Q: What does r2SCAN+D3(BJ)-ATM give for Lu2Sc2N2O3 (Cm) (remark: doubtful: it includes the strain energy of another functional's geometry)?
A: The ΔHf is -2.9 eV/atom.

When unstrained NbCo2Al (Fm-3m) is measured, the saturation moment per atom is 0.338 μB (at 4.2 or 5 K).
Task: estimate the LDA result for L21 NbCo₂Al ([001]–[110] shear strain: +1.5%).
Answer: magnetic moment per atom 0.4 μB per atom

Task: estimate the SCAN+rVV10 result for BaLaNO (R3m).
Answer: hole eff. mass (directional harmonic avg.) 1.111 mₑ

Task: estimate the HSE06 result for TiNb (Fd-3m).
Answer: electronic DOS in a window of about ±0.2 eV centered on the Fermi energy 1.506 states/eV per atom and mean Fermi speed 3.688 10⁵ m/s

Q: What does PBEsol+SOC give for MnCoNi10 (C2/m)?
A: The magnetic moment per atom is 0.9 μB per atom.

Task: estimate the HSE06 result for half-Heusler VCoSn.
Answer: lowest q = 0 optical phonon frequency ν_opt (minus sign if imaginary) 232.2 cm-1

Task: estimate the PBEsol result for MgLuNO (#26) (with the lattice vectors of MgLaNO).
Answer: lowest q = 0 optical phonon frequency ν_opt (minus sign if imaginary) 91.70 cm-1, mean clamped-ion dielectric constant 5.027 and static refractive index n(0) averaged over directions 2.242

Task: estimate the r2SCAN+SOC result for TaNb2Mo5 (I4/mmm) (-1.5% biaxial strain in the (001) plane, other dimensions held).
Answer: electronic DOS in a window of about ±0.2 eV centered on the Fermi energy 0.504 states/eV per atom, energy relative to the unstrained structure 13.51 meV atom⁻¹ and average in-plane stress (tensile positive) -9.097 GPa

Q: What does MS-B86bl give for cotunnite hafnium dioxide (#62) ((001) in-plane biaxial strain of +2.4%, no out-of-plane cell relaxation)?
A: The energy relative to the unstrained structure is 17.40 meV atom⁻¹ and the average in-plane stress (tensile positive) is 11.57 GPa.

As measured, AgSbSe2 (halite, Fm-3m) has a density of 6.6 g/cm³.
Q: What does PBEsol give for silver antimony diselenide (#62)?
A: The density is 6.226 g/cc, the mean nearest-neighbour distance is 2.600 Å, the lattice parameter a is 6.433 Å, the cell parameter along the b axis is 4.055 Å, the unit-cell edge length c is 15.85 Å and the mean radius of the first coordination shell around the selenium site is 2.648 Å.

Q: What does r²SCAN give for KCd₂AlS₄ (#121) (remark: doubtful)?
A: The hole eff. mass (directional harmonic avg.) is 0.580 mₑ.

Q: What does r²SCAN give for Cu4MnSe4 (I-42m) (at 4 GPa)?
A: The lowest q = 0 optical phonon frequency ν_opt (minus sign if imaginary) is 62.12 cm-1.

Q: What does r²SCAN give for MgZn₂PBr₃ (#6)?
A: The low-frequency dielectric constant is 8.

Task: estimate the SevenNet-l3i5 (machine-learned potential) result for CdHe₂HfF₆ (#225) (with the lattice vectors of CdHe₂TiF₆) (remark: without LO-TO splitting).
Answer: top zone-centre optical mode 722 cm-1

Task: estimate the Stillinger-Weber (force field) result for Cd2HgSeTeS (C2).
Answer: bulk modulus B 52 GPa

Q: What does PBEsol give for Mn2SnS4 (Cmmm) (+0.75% shear strain between [010] and [100])?
A: The lowest q = 0 optical phonon frequency ν_opt (minus sign if imaginary) is 69.63 cm-1.

Q: What does PBEsol+D3(BJ) give for MgZnS2 (R3m) (-1.5% biaxial strain in the (0001) plane)?
A: The atomic volume is 20 A^3/atom.

Q: What does PBEsol give for Ti6CdCu2 (Fmmm) (remark: doubtful: the cell and its end members may not have kept one structure)?
A: The formation energy referenced to the I4/mmm phases of Ti₂Cd and Ti₂Cu is 50.37 meV atom⁻¹.

Q: What does r²SCAN give for Sc2HfCu (P4/mmm) (-1% uniaxial strain along [001]) (remark: without LO-TO splitting)?
A: The top zone-centre optical mode is 194 cm-1.

Task: estimate the SCAN result for Cs2PtP2 (Cmcm) (remark: doubtful: it includes the strain energy of another functional's geometry).
Answer: ΔHf -0.7 eV/atom

Task: estimate the PBEsol result for BaLaAgS₃ (#63).
Answer: low-frequency dielectric constant 16

Task: estimate the HSE06 result for ZrIn₃ (#139) (biaxially strained by +1.2% in the (001) plane) (remark: without LO-TO splitting).
Answer: top zone-centre optical mode 175 cm-1

Task: estimate the HISS result for ZnCd₂Al₂Te₆ (#1).
Answer: theoretical minimum vertical band gap 2.576 eV

Q: What does PET-OMat-S (machine-learned potential) give for CsRbHCl (#160) (biaxially strained by -0.8% in the (0001) plane)?
A: The energy relative to the unstrained structure is 0.263 meV atom⁻¹ and the average in-plane stress (tensile positive) is -0.153 GPa.